Computed values

crystal & system & functional & remark & result \\
\hline
a-InGaZnO (In:Ga:Zn = 1:3:2) & O atom (bonded to 1 In and 2 Ga at 1.86 to 2.13 Å), defect-free quenched configuration #3 & r2SCAN & such values missed their lab check; a learned potential made the glass & electric quadrupole coupling constant C_Q of the O-17 nucleus 3.54 MHz; quadrupole asymmetry parameter η 0.20 \\
amorphous InGaZnO$_4$ (a-InGaZnO$_4$) & O atom (bonded to 2 In, 1 Ga and 1 Zn; 3.93 Å from the defect) at an O vacancy (charge +2; the missing O was bonded to 2 In and 1 Zn; nearest metals In at 2.0 Å, In at 2.1 Å, Zn at 2.8 Å, Zn at 3.5 Å and Ga at 3.6 Å) & HSE06 on r²SCAN geometries & such values missed their lab check; a learned potential made the glass; includes a lasting rearrangement of the glass & electric quadrupole coupling constant C_Q of the O-17 nucleus 1.32 MHz \\
a-InGaZnO (In:Ga:Zn = 2:1:1) & O atom (bonded to 3 In and 1 Ga; 3.40 Å from the defect) at an O vacancy holding one H (charge +1; as H on metal; the missing O was bonded to 3 In and 1 Zn; nearest metals In at 1.9 Å, In at 2.2 Å, In at 2.3 Å, Ga at 3.5 Å and Zn at 3.5 Å) & HSE06 on r²SCAN geometries & such values missed their lab check; a learned potential made the glass; includes a lasting rearrangement of the glass & electric quadrupole coupling constant C_Q of the O-17 nucleus -2.75 MHz \\
a-InGaZnO (In:Ga:Zn = 1:3:6) & O atom (bonded to 1 Ga and 2 Zn; 3.07 Å from the defect) at interstitial H (charge -1; as a hydroxyl; nearest metals Ga at 2.3 Å, Zn at 2.4 Å, Zn at 2.5 Å, Zn at 2.6 Å and Zn at 2.6 Å) & HSE06 on r²SCAN geometries & such values missed their lab check; a learned potential made the glass; metals trap two of the electrons, and in HSE06 such forms are almost never as stable as charge +1; includes a lasting rearrangement of the glass & electric quadrupole coupling constant C_Q of the O-17 nucleus 5.39 MHz \\